Computed values

Compound; Space group; Case; Theory; net magnetic moment of the vacancy supercell relative to the pristine supercell [μ_B]
WPb₂O₅; C2/m, no. 12; V_Pb⁰; r²SCAN+rVV10; 0.00